First-principles data

When C2/m Ga2O3(100) on C2/m Ga4GeO8(001) is calculated with r²SCAN+rVV10, the work of separation is 1.51 J/m², the shortest distance across is 1.86 Å and the interface dipole is -1.22 eV.